Simulation summary

We ran GW (G₀W₀@PBE) on AlF3 (Pm-3m) (+1% biaxial strain in the (001) plane) and found that its calculated VBM–CBM gap is 12.27 eV. Experimentally, unstrained AlF3 (R-3c) has a band gap of 11.0 eV (approximate value).

We ran DFT (LDA) on B2 NiZn and found that its near-Fermi-level density of states (DOS, window half-width ≈ 0.2 eV) is 0.558 states/eV per atom, its mean Fermi velocity ⟨vF⟩ is 5.005 10⁵ m/s, its elastic stiffness constant C11 is 180.4 GPa, its elastic stiffness constant C12 is 195.3 GPa and its elastic stiffness constant C44 is 130.1 GPa.

We ran HSE06@PBE on a two-dimensional crystal of lithium bromide and found that its valence band maximum below the vacuum level is 8.15 eV.

When Y2VPO8 (No. 119) (-3% biaxial strain parallel to (001), zero out-of-plane strain) is calculated with DFT-PBEsol, the E_strain is 24.62 meV per atom and the avg. in-plane stress (+ = tension) is -10.98 GPa.

We ran PET-MAD-S 1.6 (machine-learned potential) on CuIn4 (C2/m) (at 6 GPa) and found that its mean atomic volume is 20.5 Å³ per atom.

When TiSn3Se8 (No. 65) (1 GPa) is calculated with DFT-PBE (remark: doubtful: the cells may differ in a second way, such as a distortion that only some of them made, so their differences needn't come from the stated change), the near-Fermi-level density of states (DOS, window half-width ≈ 0.4 eV) is 0.516 states/eV per atom.

We ran DFT-PBEsol on In5N2As3 (No. 5) and found that its mean atomic volume is 22.1 Å³ per atom.

When YPd3N2I2 (Cc) is calculated with DFT-r2SCAN (remark: doubtful: it includes the strain energy of another functional's geometry), the ΔEf is -0.26 eV/atom.